Task: estimate the r²SCAN result for L13 Pt₃Cu.
Answer: absorption of a small sphere in water (400 to 700 nm) 14 μm²/μm³ and absorption of a small sphere in water (700 to 1350 nm) 2.4 μm²/μm³

Task: estimate the r2SCAN+rVV10 result for Y4SbTe7 in P-4m2.
Answer: absorption of a small sphere in water (400 to 700 nm) 12 μm²/μm³ and absorption of a small sphere in water (700 to 1350 nm) 10 μm²/μm³

Task: estimate the r²SCAN result for Y₂Cu₄AuGa₃ in P4̄m2.
Answer: absorption of a small sphere in water (400 to 700 nm) 31 μm²/μm³ and absorption of a small sphere in water (700 to 1350 nm) 3.1 μm²/μm³

Q: What does r²SCAN give for Ti2V3Mn in R-3m?
A: The absorption of a small sphere in water (400 to 700 nm) is 9.8 μm²/μm³ and the absorption of a small sphere in water (700 to 1350 nm) is 3.2 μm²/μm³.

Task: estimate the r²SCAN result for Chevrel phase HoMo₆Se₈.
Answer: absorption of a small sphere in water (400 to 700 nm) 6.9 μm²/μm³ and absorption of a small sphere in water (700 to 1350 nm) 1.4 μm²/μm³

Q: What does r²SCAN give for Ni₂RuRh in I4̄m2?
A: The absorption of a small sphere in water (400 to 700 nm) is 7.1 μm²/μm³ and the absorption of a small sphere in water (700 to 1350 nm) is 1.7 μm²/μm³.

Q: What does r²SCAN give for Mg2Au5Zn in Pbam?
A: The absorption of a small sphere in water (400 to 700 nm) is 18 μm²/μm³ and the absorption of a small sphere in water (700 to 1350 nm) is 2.1 μm²/μm³.

Q: What does r²SCAN give for Rh₃AuGe₄ in Pm?
A: The absorption of a small sphere in water (400 to 700 nm) is 11 μm²/μm³ and the absorption of a small sphere in water (700 to 1350 nm) is 3.8 μm²/μm³.

Q: What does r²SCAN give for Zr₂TiNi₄P₄ in Pm?
A: The absorption of a small sphere in water (400 to 700 nm) is 14 μm²/μm³ and the absorption of a small sphere in water (700 to 1350 nm) is 4.1 μm²/μm³.

Q: What does r²SCAN give for SrNi₂P₂ in I4/mmm?
A: The absorption of a small sphere in water (400 to 700 nm) is 31 μm²/μm³ and the absorption of a small sphere in water (700 to 1350 nm) is 8.7 μm²/μm³.

Q: What does r²SCAN give for La4NiB14 in P4/mnc?
A: The absorption of a small sphere in water (400 to 700 nm) is 18 μm²/μm³ and the absorption of a small sphere in water (700 to 1350 nm) is 8.0 μm²/μm³.

Task: estimate the r²SCAN result for VMnAs in P4/nmm.
Answer: absorption of a small sphere in water (400 to 700 nm) 16 μm²/μm³ and absorption of a small sphere in water (700 to 1350 nm) 4.0 μm²/μm³

Task: estimate the r²SCAN result for Nb₃Rh₂Ir₃ in Pmmm.
Answer: absorption of a small sphere in water (400 to 700 nm) 7.8 μm²/μm³ and absorption of a small sphere in water (700 to 1350 nm) 3.5 μm²/μm³

Q: What does r²SCAN give for Ti₃B₄ in Immm?
A: The absorption of a small sphere in water (400 to 700 nm) is 12 μm²/μm³ and the absorption of a small sphere in water (700 to 1350 nm) is 6.3 μm²/μm³.

Q: What does r²SCAN give for Au₄AlGe in C2/c?
A: The absorption of a small sphere in water (400 to 700 nm) is 14 μm²/μm³ and the absorption of a small sphere in water (700 to 1350 nm) is 2.7 μm²/μm³.

Q: What does r²SCAN give for Ti₂MoIr in P4/mmm?
A: The absorption of a small sphere in water (400 to 700 nm) is 9.7 μm²/μm³ and the absorption of a small sphere in water (700 to 1350 nm) is 4.0 μm²/μm³.